[r2SCAN] Si3Ge6C (space group R3m), -2% uniaxial strain along [0001]: volume = 20 Å³ per atom
[OFR2] MnNi6Cu (space group P4/mmm): calculated band gap = 0.0 eV
[r2SCAN] Sc2Co3Fe (space group #194) (remark: doubtful): formation energy = -0.3 eV per atom
[HSE06] InAl7As7Bi (space group #8): mean distance from the Bi site to its 4 nearest neighbours = 2.711 Å